Compound	Theory	Remark	Result	observed
NaTl-type LiGa(100)/cubic Ca3SnO(100) Schottky contact	r2SCAN+rVV10 with HSE06 band edges	this method failed a lab check: a barrier's change between two metals on one substrate	electron injection barrier 0.70 eV; hole injection barrier -0.46 eV	-
La5Si3/GaAs(001) interface	r2SCAN with HSE06 band edges	this method failed its lab check	electron injection barrier 0.25 eV; hole injection barrier 0.98 eV	-
WC-type MoP(10-11)/wurtz-stannite Cu2CdSiSe4(110) Schottky contact	r2SCAN+rVV10 with HSE06 band edges	this method failed a lab check: a barrier's change between two metals on one substrate	electron injection barrier 0.28 eV; hole injection barrier 1.30 eV	-
Y3Si5/Si(110) interface, with segregated F	r2SCAN with HSE06 band edges	this method failed its lab check	electron injection barrier 0.37 eV; hole injection barrier 0.75 eV	-
P4/nmm HfSiS(001) on P-4m2 InGaSb2(100) [zincblende (110)]	r2SCAN+rVV10 with HSE06 band edges	this method failed a lab check: a barrier's change between two metals on one substrate	electron injection barrier 0.14 eV; hole injection barrier -0.03 eV	-
R-3m PdCoO2(0001) on Fm-3m ZrO2(111)	r2SCAN+rVV10 with HSE06 band edges	this method failed a lab check: a barrier's change between two metals on one substrate	electron injection barrier 1.89 eV; hole injection barrier 3.11 eV	-
Pt(001) on ThO2(111) (fluorite structure)	r2SCAN+rVV10 with HSE06 band edges	-	electron injection barrier 3.18 eV	-
WSi2/Si(001) interface, with segregated Ga	r2SCAN with HSE06 band edges	this method failed its lab check	electron injection barrier 0.63 eV; hole injection barrier 0.49 eV	-
Cu/3C-SiC(001) interface	r2SCAN with HSE06 band edges	this method failed its lab check	electron injection barrier 0.45 eV; hole injection barrier 1.78 eV	Cu on SiC: Schottky barrier for electrons = 1.3 eV (300 K, n-type, highest reported value); Cu on SiC (6H): Schottky barrier for holes = 1.6 eV (single crystal, (0001) face, p-type, interface formed at 400 C, current-voltage)
Hf2Pd on Si(110)	r2SCAN with HSE06 band edges	this method failed its lab check	electron injection barrier 0.31 eV; hole injection barrier 0.81 eV	-
ErAs/InGaP2(110) interface	r2SCAN with HSE06 band edges	this method failed a lab check: a barrier's change between two contacts on one III–V crystal; this method failed a lab check: a barrier's change between two nitrides or other such compounds on Si or Ge; 4f levels left out	electron injection barrier 0.84 eV; hole injection barrier 0.89 eV	-
hexagonal Hf5Al3N(10-10)/cubic CoCr2O4(110) Schottky contact	r2SCAN+rVV10 with HSE06 band edges	this method failed a lab check: a barrier's change between two metals on one substrate	electron injection barrier 1.41 eV; hole injection barrier 2.45 eV	-
tetragonal Sn(100)/cubic InP(110) Schottky contact	r2SCAN+rVV10 with HSE06 band edges	this method failed a lab check: a barrier's change between two metals on one substrate	electron injection barrier 0.44 eV; hole injection barrier 0.94 eV	Sn on InP: Schottky barrier for electrons = 0.35 eV (300 K, n-type; average where reported values spread)
orthorhombic TiGe2(111)/rhombohedral Tl2O(0001) Schottky contact	r2SCAN+rVV10 with HSE06 band edges	this method failed a lab check: a barrier's change between two metals on one substrate	electron injection barrier 0.01 eV; hole injection barrier 0.95 eV	-
hexagonal AuSn(0001)/cubic Mg2Ge(111) Schottky contact	r2SCAN+rVV10 with HSE06 band edges	this method failed a lab check: a barrier's change between two metals on one substrate	electron injection barrier 0.04 eV; hole injection barrier 0.39 eV	-
oP10-CrB4(101)/hexagonal InN(10-10) Schottky contact	r2SCAN+rVV10 with HSE06 band edges	this method failed a lab check: a barrier's change between two metals on one substrate	electron injection barrier -0.75 eV; hole injection barrier 1.44 eV	-